DFT results

SnCu3 [P6_3/mmc], Ag as a dilute alloying solute
functional: DFT-r2SCAN
solution energy of Ag on the Cu site: 0.40 eV
ΔH_sol(Ag on Cu site) at saturation: 0.40 eV
volume change per Ag atom substituting for Cu: 6.5 Å^3
binding energy between a vacancy and substitutional silver on the copper site: 0.12 eV